First-principles data

bond-breaking step MoO$_2$Cl$_2$* → MoOCl$_2$* + O* on boron-precovered molybdenum (321), 16.2 B nm⁻², 1.11 nm² cell / optB88-vdW//rev-vdW-DF2 (remark: the same calculation in rev-vdW-DF2 missed its lab check on clean surfaces' barriers; the search may have missed a lower arrangement of the layer) / energy of the transition state relative to the gas-phase reactant -2.32 eV / energy of the transition state less that on the clean surface, both relative to the gas 3.49 eV
reaction Rh(EtCp)(cod)* → Rh(cyclo[CH2CH2CHCHCH2CHCHCH])(EtCp)* + H* on Rh(111) precovered with 10.2 H per nm², 1.57 nm² cell, cod: 1,5-cyclooctadiene / rev-vdW-DF2 (remark: this method missed its lab check on clean surfaces' barriers; any barrier to entering the layer is left out) / energy of the transition state relative to the gas-phase reactant -0.83 eV
elementary step RuCl4* → RuCl3* + Cl* on Cl-covered Ru(0001) with 5.9 preadsorbed Cl atoms per nm², A = 1.02 nm² / rev-vdW-DF2 (remark: this method missed its lab check on clean surfaces' barriers; the barrier may be too high, as the path starts above the reactants' lowest state; any barrier to entering the layer is left out; only an estimate, as no saddle converged) / energy of the transition state relative to the gas-phase reactant -2.42 eV